| Compound | Symmetry | System | Theory | Remark | Result |
|---|---|---|---|---|---|
| Al<sub>7</sub>P<sub>6</sub>As | R3m | neutral P monovacancy (site 5 of 6), 56-atom host supercell | AM05 | doubtful: the moment doesn't fit the electron count, so bands are partly filled on this k-mesh | net spin moment of the cell 0.556 μB; largest spin moment on one atom 0.029 μB |
| TiVO<sub>3</sub> | R-3 | F-on-O substitution, 1 of 24 replaced | r2SCAN+rVV10 | - | net spin moment of the cell 1 μB; largest spin moment on one atom 2.016 μB |
| Gd<sub>2</sub>Hf<sub>2</sub>O<sub>7</sub> | Fd-3m | In-on-Hf substitution, 1 of 8 replaced | DFT (r2SCAN) | - | net spin moment of the cell 55 μB; largest spin moment on one atom 6.924 μB |
| RuIr3Co3 | P63/m | neutral Ru vacancy, 28-atom cell | DFT-PBEsol | doubtful | net spin moment of the cell 14.07 μB |